We ran vdW-DF3-opt1 on BaBiSbB2O7 [R3] (remark: doubtful: it includes the strain energy of another functional's geometry) and found that its ΔE_mix vs. R32 BaSb2B2O7 and R32 BaBi2B2O7 is 0.888 meV per atom.